* ordered Al0.25In0.5Ga0.25Te0.5Se0.5 [C2]: r2SCAN meta-GGA (remark: doubtful: it includes the strain energy of another functional's geometry) energy of mixing from In3GaTe2Se2 and Al3GaTe2Se2 in the C2 structure 66.45 meV/atom